Computed values

1. Ba4CdSn11O16 (Pm, #6): r²SCANh calculated band gap in the presence of spin-orbit coupling 1.58 eV, density ρ 5.91 g/cm^3, energy above the convex hull of competing phases 100 meV per atom
2. Sr12MgCo5Si12O42 (P1, #1): r²SCAN+U calculated band gap in the presence of spin-orbit coupling 3.69 eV
3. In31SbO48 (R3, #146): r²SCANh calculated band gap in the presence of spin-orbit coupling 1.05 eV, density ρ 7.28 g/cm^3, energy above the convex hull of competing phases 36 meV per atom
4. Y16Zr15SiO56 (R-3m, #166): hybrid DFT (HSE06) calculated band gap in the presence of spin-orbit coupling 4.24 eV
5. CaTi8Sn15O32 (Cm, #8): r²SCANh calculated band gap in the presence of spin-orbit coupling 1.88 eV, density ρ 5.29 g/cm^3, energy above the convex hull of competing phases 53 meV per atom
6. BaMg24Zn7S32 (P-43m, #215): r²SCANh calculated band gap in the presence of spin-orbit coupling 4.03 eV, density ρ 2.55 g/cm^3, energy above the convex hull of competing phases 58 meV per atom
7. Ag8Ga7AlO16 (C2/m, #12): r²SCANh calculated band gap in the presence of spin-orbit coupling 1.98 eV, density ρ 7.21 g/cm^3, energy above the convex hull of competing phases 2 meV per atom
8. Sr2ZrSn(BO3)4 (R-3, #148): hybrid DFT (HSE06) calculated band gap in the presence of spin-orbit coupling 5.83 eV, density ρ 4.26 g/cm^3, energy above the convex hull of competing phases 1 meV per atom